Computed values

| Formula | Symmetry | Case | Theory | Ionisation energy [eV] |
|---|---|---|---|---|
| B5N4P | I-4 | (100) surface, 12.1 Å film | DFT-LDA | 5.49 |